First-principles data

Crystal; Space group; Case; Functional; MLIP-BTE average phonon linewidth normalized by frequency at 300 K [%]
Cd2AuGaTe4; I-42m; temperature: 300; Boltzmann equation in PET-MAD, on a structure that the potential relaxed and DFT didn't; 22.04